DFT results

| Formula | System | Method | Remark | Quadrupole coupling C_Q of ¹⁷O [MHz] |
|---|---|---|---|---|
| amorphous In-Ga-Zn oxide (In:Ga:Zn = 1:1:2) | O atom (bonded to 3 Ga at 1.85 to 2.00 Å), defect-free, quenched sample 3 | HSE06 on r2SCAN geometries | such values missed their lab check; a learned potential made the glass | 5.71 |
| a-InGaZnO (In:Ga:Zn = 2:1:1) | O atom (bonded to 3 In and 1 Ga; 3.41 Å from the defect) at an O vacancy holding one H (charge -1; as H on metal; the missing O was bonded to 3 In and 1 Zn; nearest metals Ga at 1.6 Å, In at 1.7 Å, In at 2.4 Å, Zn at 3.0 Å and In at 3.6 Å) | HSE06 on r2SCAN geometries | such values missed their lab check; a learned potential made the glass; metals trap two of the electrons, and in HSE06 such forms are almost never as stable as charge +1 | 1.94 |